formula, case, functional, remark, smallest W-W separation within the cluster [Å], "cluster-projected net spin moment, Hirshfeld scheme [μ_B]"
W 2-mer on clean Ge(100) reconstructed p(2×2) with buckled dimers, "lowest-energy structure found, surface reactions included", r²SCAN+rVV10, "may include a change of the surface itself; an atom lies within the surface; the lowest form lies wholly beneath the top layer; it reacts with the surface, and a lower structure may well be missing", 2.43, 0.0